{"formula": "(11-20)-oriented CoAg surface", "sg": "P-6m2, no. 187", "case": "5.4 Å slab", "xc": "PBE", "net magnetic moment [μB/atom]": 0.87}
{"formula": "(11-20)-oriented SrFCl surface", "sg": "P6_3/mmc, no. 194", "case": "8.2 Å slab", "xc": "PBE+D3", "calculated smallest direct gap [eV]": 5.297}
{"formula": "(100)-oriented TiIrSi2 surface", "sg": "Pmn2_1, no. 31", "case": "3.9 Å slab", "xc": "PET-MAD-S 1.6 (machine-learned potential)", "surface energy [J/m2]": 1.59}
{"formula": "HfMoCN", "sg": "P3", "case": "Ru substituting for Mo (6-fold site), 1 in 9", "xc": "PBEsol", "density of states within about 0.4 eV of the Fermi level [states/eV per atom]": 0.293}
{"formula": "Zr6CN5", "sg": "P2/m, no. 10", "case": "neutral vacancy on the zirconium sublattice (V_Zr) (site 3 of 4), 24-site supercell, all Δμ = 0 relative to the elemental phases", "xc": "PBEsol", "formation energy [eV]": 4.85}
{"formula": "CaSn3Se2S2", "sg": "P4/mmm, no. 123", "xc": "PBEsol", "remark": "doubtful: the cell and its end members may not have kept one structure", "energy of mixing from CaSn3Se4 and CaSn3S4 in the Pm-3m structure [meV/atom]": 18.23}
{"formula": "(11-20)-oriented In2AlSb3 surface", "sg": "P3m1, no. 156", "case": "9.0 Å slab", "xc": "LDA", "calculated band gap [eV]": 0.69}
{"formula": "KO4I", "sg": "I4_1/a, no. 88", "case": "selenium substituting for iodine (Se_I), 1 out of 4", "xc": "LDA", "calculated gap between filled and empty levels [eV]": 0.059}
{"formula": "MgZnO2", "sg": "P3m1, no. 156", "case": "gallium substituting for zinc (Ga_Zn), 1 out of 9", "xc": "PBEsol", "substitution energy [eV]": -0.04}
{"formula": "(100)-oriented NbVO5 surface", "sg": "Pmn2_1, no. 31", "case": "5.6 Å slab", "xc": "PBE", "ionization energy [eV]": 7.32}
{"formula": "InGaSSe", "sg": "P-6m2, no. 187", "case": "neutral vacancy on the sulfur sublattice (V_S), 32-site supercell, all Δμ = 0 relative to the elemental phases", "xc": "LDA", "remark": "doubtful: it includes the strain energy of another functional's geometry", "formation energy [eV]": 2.43}
{"formula": "Si2CO6", "sg": "C2, no. 5", "case": "boron substituting for carbon (B_C), 1 out of 4", "xc": "LDA", "remark": "doubtful", "net spin moment of the cell [μB]": 0.930}
{"formula": "Mg3BeO4", "sg": "Cm, no. 8", "xc": "PBE", "mean electronic relative permittivity": 3.053, "long-wavelength refractive index (mean over directions)": 1.747}
{"formula": "In2Ga3As5", "sg": "C2, no. 5", "xc": "PBEsol", "remark": "doubtful", "shear modulus (Hill average) [GPa]": 31.03, "Young's modulus (Hill average) [GPa]": 78.85, "Poisson's ratio (Hill average)": 0.271, "Vickers hardness (empirical estimate) [GPa]": 4.685, "longitudinal speed of sound in a polycrystal [km/s]": 4.265, "transverse speed of sound in a polycrystal [km/s]": 2.392}
{"formula": "Ti3Nb3Al2C4", "sg": "P-3m1, no. 164", "xc": "PBEsol", "density of states within about 0.4 eV of the Fermi level [states/eV per atom]": 0.322}
{"formula": "BeCd3Zn2S6", "sg": "P3m1", "case": "neutral Zn-on-Cd antisite (site 2 of 3), 36-atom cell", "xc": "PBE0@PBE", "calculated widest gap near the Fermi level [eV]": 3.194, "calculated gap between filled and empty levels [eV]": 3.194}